Computed values

| formula | symmetry | case | theory | result |
|---|---|---|---|---|
| O1-NiO₂ | - | - | HSE | calculated band gap 2.12 eV |
| Tl₂PBi | I4̄2d, #122 | same cell size and shape as In₂PBi | GGA-PBEsol | density of states within about 0.2 eV of the Fermi level 0.106 states/eV per atom |